Computed values

r²SCAN+rVV10 gives F$_{6}$LiNiRu [P312, No. 149] a crystal density of 4.94 g/cm3, a ΔE vs. competing phases of 26 meV per atom and a cohesive energy of the solid of 4.37 eV atom⁻¹.
r²SCAN+rVV10 gives CsN$_{2}$Nb [Fd-3m, No. 227] a crystal density of 4.83 g/cm3, a ΔE vs. competing phases of 16 meV per atom and a cohesive energy of the solid of 5.33 eV atom⁻¹.
r²SCAN+U gives Bi$_{2}$O$_{6}$W [Aea2, No. 41] a crystal density of 9.23 g/cm3 and a ΔE vs. competing phases of -42 meV per atom. Experiment gives Bi2O6W (Pca21) a density of 9.5 g/cm³.
PBE gives La$_{2}$Mn$_{2}$O$_{3}$Se$_{2}$ [I4/mmm, No. 139] a crystal density of 6.07 g/cm3, a ΔE vs. competing phases of 16 meV per atom and a cohesive energy of the solid of 5.57 eV atom⁻¹.
r2SCAN gives AuIn$_{2}$ [Cmce, No. 64] a crystal density of 10.35 g/cm3, a ΔE vs. competing phases of 43 meV per atom, a cohesive energy of the solid of 3.01 eV atom⁻¹ and a DOS at the Fermi level of 0.33 per eV per atom. Experimentally, AuIn2 (Fm-3m) has a density of 10.3 g/cm³.
PBE gives GaNNd$_{3}$ [Pm-3m, No. 221] a crystal density of 6.95 g/cm3, a ΔE vs. competing phases of -23 meV per atom and a DOS at the Fermi level of 0.38 per eV per atom.
r2SCAN gives Cl$_{2}$Hg$_{3}$S$_{2}$ [C2/m, No. 12] a crystal density of 6.40 g/cm3, a ΔE vs. competing phases of 19 meV per atom and a cohesive energy of the solid of 1.94 eV atom⁻¹. In experiments on Cl2Hg3S2 (γ (kenhsuite), orthorhombic), the density is 6.87 g/cm³ (metastable phase, from X-ray cell).
r2SCAN predicts that AsGdS [Pnma, No. 62] has a crystal density of 6.85 g/cm3, a ΔE vs. competing phases of -78 meV per atom, a cohesive energy of the solid of 5.06 eV atom⁻¹ and a DOS at the Fermi level of 0.00 per eV per atom.
r2SCAN gives Sm2Pt2Ag [P4/mbm] a crystal density of 11.81 g/cm3, a ΔE vs. competing phases of 36 meV per atom and a DOS at the Fermi level of 0.54 per eV per atom.
r2SCAN predicts that TlICl4 [C2/c] has a crystal density of 3.25 g/cm3, a ΔE vs. competing phases of 26 meV per atom and a cohesive energy of the solid of 2.05 eV atom⁻¹.
r²SCAN+U predicts that Fe$_{5}$LiO$_{8}$ [F-43m, No. 216] has a crystal density of 4.64 g/cm3 and a ΔE vs. competing phases of 49 meV per atom. In the lab, Fe5LiO8 (inverse spinel, P4332) shows a density of 4.752 g/cm³.
vdW-DF-cx predicts that Cu$_{3}$NbSe$_{4}$ [I-42m, No. 121] has a crystal density of 5.95 g/cm3 and a ΔE vs. competing phases of 64 meV per atom.
r2SCAN predicts that Cs4Na2Tl2Pb7 [C2] has a crystal density of 5.70 g/cm3 and a ΔE vs. competing phases of 28 meV per atom.
r²SCAN+U+rVV10 predicts that Mn2WBr7 [C2/m] has a crystal density of 4.76 g/cm3.
r²SCAN+rVV10 predicts that CONBr [Cm] has a crystal density of 2.79 g/cm3, a ΔE vs. competing phases of 496 meV per atom and a cohesive energy of the solid of 4.24 eV atom⁻¹.
r²SCAN+rVV10 gives RbCo2Sb2 [I4/mmm] a crystal density of 5.95 g/cm3, a cohesive energy of the solid of 3.37 eV atom⁻¹ and a DOS at the Fermi level of 0.397 per eV per atom.